{"compound": "HfNiAl", "space_group": "P-62m", "system": "neutral Ni vacancy (9-fold site), 27-atom cell", "method": "r²SCAN", "average outward movement of the atoms coordinating the defect site [Å]": -0.007, "max. displacement of host atoms [Å]": 0.061}
{"compound": "Zr2NiS4", "space_group": "Cm, no. 8", "system": "neutral Zr vacancy (7-fold site), supercell size: 35 atoms", "method": "r²SCAN", "average outward movement of the atoms coordinating the defect site [Å]": 0.045, "max. displacement of host atoms [Å]": 0.165}
{"compound": "Rb5NaO2Te", "space_group": "P4/mmm, no. 123", "system": "neutral Na vacancy, supercell size: 36 atoms", "method": "r²SCAN", "average outward movement of the atoms coordinating the defect site [Å]": 0.381, "max. displacement of host atoms [Å]": 0.381}
{"compound": "Mg4Ni5Sn6", "space_group": "Cm, no. 8", "system": "neutral Mg vacancy (site 3 of 4), supercell size: 45 atoms", "method": "r²SCAN", "average outward movement of the atoms coordinating the defect site [Å]": -0.056, "max. displacement of host atoms [Å]": 0.057}
{"compound": "Au5AgSb", "space_group": "P4/mmm, no. 123", "system": "neutral Ag vacancy, supercell size: 28 atoms", "method": "r²SCAN", "average outward movement of the atoms coordinating the defect site [Å]": -0.058, "max. displacement of host atoms [Å]": 0.083}
{"compound": "RuFeIr4", "space_group": "Pmmm, no. 47", "system": "neutral Ru on the Ir site (next to 4 Fe, 7 Ir and 1 Ru), supercell size: 36 atoms", "method": "r²SCAN", "average outward movement of the atoms coordinating the defect site [Å]": -0.009, "max. displacement of host atoms [Å]": 0.025}
{"compound": "Ca2Au3InAl4", "space_group": "P-4m2, no. 115", "system": "neutral In on the Au site (4-fold site), supercell size: 30 atoms", "method": "r²SCAN", "average outward movement of the atoms coordinating the defect site [Å]": 0.160, "max. displacement of host atoms [Å]": 0.169}
{"compound": "ordered K0.5Na0.5SnCl3", "space_group": "R3, no. 146", "system": "neutral K on the Sn site (6-fold site), supercell size: 30 atoms", "method": "GGA-PBEsol", "average outward movement of the atoms coordinating the defect site [Å]": 0.184, "max. displacement of host atoms [Å]": 0.475}